Calculated properties

* GaZn2LaGe(010) surface [Imm2], film 6.4 angstroms in thickness: r2SCAN meta-GGA (remark: doubtful) DOS near EF (about ±0.2 eV) 0.528 states/eV per atom
* Ca8As4BrClI2 [P2/m]: DFT (PBEsol) harmonic mean of the directional hole effective masses 0.547 m0
* Ni3SmGe3 [I4/mmm], neutral germanium vacancy (4-fold site), 28-atom supercell, elemental reference states: MACE-MPA-0 (machine-learned potential) formation enthalpy 1.79 eV
* Al2Pt3La [Cmcm]: r2SCAN meta-GGA DOS near EF (about ±0.4 eV) 0.436 states/eV per atom
* MgGa6Al [P4/mmm], Sn substituting for Ga (next to 8 Ga and 4 Mg), 8.33% Sn: DFT (PBEsol) DOS near EF (about ±0.4 eV) 0.370 states/eV per atom
* Sn2Ti2ZrSe10 [C2/m], sheet, thickness 1 layer: HSE06+D3(BJ) calculated minimum vertical band gap 1.007 eV
* CdZnMg2S3Se [Amm2]: MACE-MPA-0 (machine-learned potential) E_f -1.01 eV/atom
* Sr2SiGeF2 [Cm]: HSE06 hybrid DFT crystal density 4.223 g/cm³, average nearest-neighbor distance 2.504 Å, mean Ge–neighbor distance (3 nearest neighbors) 2.513 Å, mean Si–neighbor distance (3 nearest neighbors) 2.513 Å
* Pt7Hf [Fmmm]: DFT (PBEsol) DOS near EF (about ±0.4 eV) 0.836 states/eV per atom
* Cd3S2Te(010) surface [Fdd2], film 12.8 angstroms in thickness: DFT (PBEsol) EA 4.36 eV
* Zn4FeHf [F-43m], titanium at the hafnium position, substitution level 1/4: AM05 calculated largest spacing between adjacent energy levels near the Fermi level 0.288 eV, calculated occupied-unoccupied gap 0.288 eV
* silver aluminum telluride [P2_1/c]: PET-OMat-S (machine-learned potential) Hill-averaged shear modulus GH 14.30 GPa, VRH Young's modulus 37.46 GPa, highest phonon frequency at q = 0 for the cell used in the calculation 332.9 1/cm, Poisson's ratio νH in the Hill approximation 0.310, isotropic aggregate VP 3.148 km/s, polycrystalline transverse sound velocity 1.653 km/s
* Sn3Nb4 [I4/mmm], aluminum at the tin position (14-fold site), substitution level 1/15: r2SCAN meta-GGA DOS near EF (about ±0.4 eV) 0.535 states/eV per atom
* Zn2MoTi2Zr [Cmmm]: SevenNet-0 (machine-learned potential) Hill-averaged shear modulus GH 13.46 GPa, VRH Young's modulus 39.01 GPa, highest phonon frequency at q = 0 for the cell used in the calculation 211.4 1/cm, formation energy referenced to the Cmmm phases of Ti3MoZn2 and Zr3MoZn2 48.40 meV per atom, Poisson's ratio νH in the Hill approximation 0.449, isotropic aggregate VP 4.617 km/s
* B4Si4Ge4As3P [P2]: PET-OMat-S (machine-learned potential) atomic volume 17.1 A^3/atom
* Ti2GeN [R-3m], neutral titanium vacancy, 28-atom supercell: GAM DOS near EF (about ±0.4 eV) 0.626 states/eV per atom
* Pt5Ti [Cmmm]: PET-MAD-S 1.6 (machine-learned potential) (remark: without LO-TO splitting) top zone-centre optical mode 239 1/cm
* Ga2Zn6Y [P4/mmm], lanthanum at the yttrium position, substitution level 1/4: DFT-LDA DOS near EF (about ±0.4 eV) 0.244 states/eV per atom
* CuPd2Ca2Ge3 [Pm]: r2SCAN meta-GGA unit-cell parameter c 8.919 Å, crystal density 6.184 g/cm³, average nearest-neighbor distance 2.603 Å, mean Ca–neighbor distance (14 nearest neighbors) 3.233 Å
* CdZn2S3(110) surface [Cmc2_1], film 17.5 angstroms in thickness: r2SCAN meta-GGA EA 3.76 eV
* CoCuInBi [Pmc21], (110) surface, 16.1 Å film: BEEF-vdW vacuum work function 4.31 eV
* VPdAu [I4mm]: DFT (PBEsol) DOS near EF (about ±0.2 eV) 0.997 states/eV per atom, mean Fermi velocity ⟨vF⟩ 3.370 10⁵ m/s
* CsIrS2 [P63/mmc], neutral Cs vacancy, 32-atom cell, from the pure elements: HSE06 hybrid DFT (remark: doubtful: it includes the strain energy of another functional's geometry) formation enthalpy 1.72 eV
* Au2SrBa4O8 [I4/mmm]: r2SCAN meta-GGA effective mass of electrons 0.63 m0